Computed values

When trichloro(cyclopentadienyl)hafnium adsorbed on a full inhibitor layer of acetic acid (bound by AcOH → C2H3O2* + ½ H2; 7.4 per nm²) on bare W(110) surface (lateral cell area 1.48 nm², under 10 Pa of gas) is calculated with transition-state theory on r2SCAN+rVV10 (remark: not checked against measurements; with estimated vibrations), the log10(equilibrium coverage) of the molecularly adsorbed species at 250 °C, as a fraction of sites and with reactions neglected is -9.1. When tetrakis(dimethylamido)zirconium adsorbed on a full inhibitor layer of bis(dimethylamino)dimethylsilane (bound by SiMe2(NMe2)2 + H* → SiC4H12N* + C2H7N; 2.3 per nm²) on hydroxylated monoclinic ZrO2(-111), with 4.5 bridging OH per nm² (1.33 nm² cell, gas at 10 Pa) is calculated with transition-state theory on optB88-vdW//r2SCAN+rVV10 (remark: not checked against measurements; the reference layer relaxed to a lower form; with estimated vibrations), the log10(equilibrium coverage) of the molecularly adsorbed species at 250 °C, as a fraction of sites and with reactions neglected is -8.1. When HfCl4 adsorbed on a full inhibitor layer of (dimethylamino)trimethylsilane (bound by SiMe3(NMe2) → SiC4H12N* + CH3*; 0.9 per nm²) on bare amorphous Al₂O₃ surface (lateral cell area 1.11 nm², under 10 Pa of gas) is calculated with transition-state theory on HSE06-D3(BJ)//r2SCAN+rVV10 (remark: not checked against measurements; one patch of a glass that a learned potential made; with estimated vibrations), the log10(equilibrium coverage) of the molecularly adsorbed species at 250 °C, as a fraction of sites and with reactions neglected is 0.0. We ran transition-state theory on r2SCAN+rVV10 on (ethylcyclopentadienyl)(pyrrolyl)ruthenium adsorbed on a full inhibitor layer of aniline (bound by aniline → C6H6N* + ½ H2; 1.9 per nm²) on bare Ru(0001) surface (lateral cell area 1.57 nm², under 10 Pa of gas) (remark: not checked against measurements; the inhibitors move aside, over an unknown barrier; with estimated vibrations) and found that its log10(equilibrium coverage) of the molecularly adsorbed species at 250 °C, as a fraction of sites and with reactions neglected is 0.0. When H2O adsorbed on a full inhibitor layer of acetic acid (bound by AcOH → C2H3O2* + ½ H2; 5.6 per nm²) on pristine TiN(100) (lateral cell area 1.78 nm², under 10 Pa of gas) is calculated with transition-state theory on rev-vdW-DF2//r2SCAN+rVV10 (remark: r2SCAN+rVV10 missed its lab check on layers' densities and losses), the log10(equilibrium coverage) of the molecularly adsorbed species at 250 °C, as a fraction of sites and with reactions neglected is -5.9. We ran transition-state theory on ωB97M-V//r2SCAN+rVV10 on HfCl4 adsorbed on a full inhibitor layer of butanoic acid (bound by nPrCOOH + OH* → C4H7O2* + H2O; 3.4 per nm²) on a-SiO₂ with an OH site density of 4.1 sites/nm² (lateral cell area 1.45 nm², under 10 Pa of gas) (remark: not checked against measurements; one patch of a glass that a learned potential made; the slab has a lower form; with estimated vibrations) and found that its log10(equilibrium coverage) of the molecularly adsorbed species at 250 °C, as a fraction of sites and with reactions neglected is 0.0. We ran transition-state theory on ωB97M-V//r2SCAN+rVV10 on bis(ethylcyclopentadienyl)ruthenium adsorbed on a full inhibitor layer of dichlorodimethylsilane (bound by SiMe2Cl2 + H* → SiC2H6Cl* + HCl; 2.6 per nm²) on amorphous Si3N4 with 4.3 NH2 and 4.3 NH per nm² (1.16 nm² cell, gas at 10 Pa) (remark: not checked against measurements; one patch of a glass that a learned potential made; the slab has a lower form; with estimated vibrations) and found that its log10(equilibrium coverage) of the molecularly adsorbed species at 250 °C, as a fraction of sites and with reactions neglected is -6.0. We ran transition-state theory on r2SCAN+rVV10 on MoO2Cl2 adsorbed on a full inhibitor layer of diethyl sulfide (bound by Et2S → C2H5S* + C2H5*; 2.6 per nm²), less one molecule per cell, on bare Mo(110) surface (lateral cell area 1.54 nm², under 10 Pa of gas) (remark: not checked against measurements; the reference layer relaxed to a lower form; with estimated vibrations) and found that its log10(equilibrium coverage) of the molecularly adsorbed species at 400 °C, as a fraction of sites and with reactions neglected is 0.0. We ran transition-state theory on rev-vdW-DF2//r2SCAN+rVV10 on bis(cyclopentadienyl)dimethylhafnium adsorbed on a-Ta₂O₅ with an OH site density of 4.7 sites/nm² (lateral cell area 1.27 nm², under 10 Pa of gas) (remark: not checked against measurements; one patch of a glass that a learned potential made; the slab has a lower form) and found that its log10(equilibrium coverage) of the molecularly adsorbed species at 250 °C, as a fraction of sites and with reactions neglected is -4.8. When aniline adsorbed on Si(100)-(2×1), with one OH and one H on each dimer, and every OH on the same side of the row (1.18 nm² cell, gas at 10 Pa) is calculated with transition-state theory on optB88-vdW//r2SCAN+rVV10 (remark: not checked against measurements), the log10(equilibrium coverage) of the molecularly adsorbed species at 250 °C, as a fraction of sites and with reactions neglected is -6.0. When hexamethyldisilazane adsorbed on bare Cu(111) surface (lateral cell area 0.88 nm², under 10 Pa of gas) is calculated with transition-state theory on rev-vdW-DF2//r2SCAN+rVV10 (remark: this method missed its lab check on desorption; crowded by its periodic images), the log10(equilibrium coverage) of the molecularly adsorbed species at 250 °C, as a fraction of sites and with reactions neglected is -6.3. When MoCl5 adsorbed on a full inhibitor layer of (dimethylamino)trimethylsilane (bound by SiMe3(NMe2) + H* → SiC3H9* + C2H7N; 2.5 per nm²), less one molecule per cell, on amorphous Si₂N₂O substrate exposing 1.7 NH₂, 3.4 OH and 3.4 NH sites per square nanometer (lateral cell area 1.18 nm², under 10 Pa of gas) is calculated with transition-state theory on r2SCAN+rVV10 (remark: not checked against measurements; one patch of a glass that a learned potential made; the slab has a lower form; with estimated vibrations), the log10(equilibrium coverage) of the molecularly adsorbed species at 400 °C, as a fraction of sites and with reactions neglected is -8.1.